Simulation summary

monoclinic BaSe₂O₅ [P2₁/c]
functional: r²SCAN
frequency of the strongest Raman-active phonon: 864 cm⁻¹
area percentage of the strongest Raman peak: 20
scattering efficiency of the strongest Raman line: 240 ×10⁻⁹ per cm per sr
spectrally integrated Raman efficiency (all bands): 1200 ×10⁻⁹ per cm per sr
average electronic dielectric constant: 3.33

hexagonal RbCa(CO₃)F [P6̄2m]
functional: r²SCAN
remark: without LO-TO splitting
maximum zone-center phonon frequency (no LO-TO splitting): 1499 cm⁻¹

orthorhombic scandium indium sulfide (Sc₆InS₄) [Cmcm]
functional: r²SCAN
T_c assuming an effective Coulomb repulsion μ* of 0.10: 0.51 K
T_c assuming an effective Coulomb repulsion μ* of 0.16: 0.00 K

Ho-211 (BaHo₂CuO₅), at 600 K
functional: r²SCAN
median mean free path Λ of thermal energy carriers: 25 nm
median group velocity v_g of the heat carriers: 2.6 km/s
median lifetime of the phonons responsible for heat conduction: 7.3 ps

monoclinic SrLaZnRuO₆ [Pc], at 300 K
functional: r²SCAN
a-axis κ_ph within one 100 nm crystallite: 2.3 W/m-K
intragrain lattice thermal conductivity along b for a grain size of 100 nm: 2.0 W/m-K
κ_L along c in a single 100 nm grain: 2.4 W/m-K

Cu6Zn3As4S12 [R3]
functional: r²SCAN
isotropic average of the static dielectric tensor: 12.2
average polar optical phonon energy ħω_po: 34 meV
average phonon energy: 25 meV

orthorhombic barium gallium germanide (Ba₃GaGe₃) [Imm2]
functional: r²SCAN
plasma frequency: 2.5 eV
r.m.s. band velocity at the Fermi level: 0.45 ×10⁶ m/s
Allen–Dynes logarithmically averaged phonon energy: 7.9 meV
Allen–Dynes root-mean-square phonon frequency ω_2: 10 meV
Eliashberg function moment 2∫ω α²F(ω) dω: 70 meV²
phonon energy at which the cumulative electron-phonon coupling λ(ω) reaches half its total: 8.1 meV

HgCd3Te4 [P-43m]
functional: r2SCAN+rVV10 and r2SCAN
frequency of the most intense IR-active phonon: 135 cm⁻¹
intensity of the strongest IR band: 605 km/mol
total IR intensity: 1032 km/mol
highest longitudinal-optic (LO) polar mode frequency: 161 cm⁻¹

tetragonal SrGe₂P₂ [P4₂mc], at 600 K
functional: r²SCAN
a-axis κ_ph within one 100 nm crystallite: 0.72 W/m-K
intragrain lattice thermal conductivity along b for a grain size of 100 nm: 0.72 W/m-K
κ_L along c in a single 100 nm grain: 0.65 W/m-K

trigonal strontium magnesium zinc fluoride (SrMgZnF₆) [P3̄1c]
functional: r²SCAN
Fröhlich α (electrons): 4.47
binding energy of the electron polaron: 214 meV
electron polaron mass: 1.7 m_e
mean longitudinal optical phonon energy: 45 meV

tetragonal lanthanum yttrium nitride (La₄YN₅) [I4]
functional: r²SCAN
average on-site IFC (La): 156 N/m
average on-site IFC (Y): 174 N/m
average on-site IFC (N): 92 N/m

rhombohedral potassium strontium beryllium fluoride (K₂SrBe₂F₈) [R3̄m], conduction-band electrons
functional: r2SCAN + spin-orbit coupling
S at carrier concentration 1e+18 cm⁻³ and T = 900 K: -564 μV/K
S at carrier concentration 1e+19 cm⁻³ and T = 900 K: -367 μV/K
S at carrier concentration 1e+20 cm⁻³ and T = 900 K: -180 μV/K